Simulation summary

## trigonal SnHgTeO6 (space group No. 163)
r²SCAN results
n(Te 5s) per atom summed over filled states: 0.7
DOS-weighted average of E − E_VBM over occupied Te 5s states: -9.56 eV
n(Te 5p) per atom summed over filled states: 1.2
DOS-weighted average of E − E_VBM over occupied Te 5p states: -5.24 eV
n(O 2p) per atom summed over filled states: 5.0
DOS-weighted average of E − E_VBM over occupied O 2p states: -2.53 eV

## orthorhombic CrNa5Br8 (space group No. 65)
r2SCAN+U+rVV10 results
n(Cr 3d) per atom summed over filled states: 4.5
DOS-weighted average of E − E_VBM over occupied Cr 3d states: -1.88 eV
n(Br 4p) per atom summed over filled states: 5.6
DOS-weighted average of E − E_VBM over occupied Br 4p states: -1.16 eV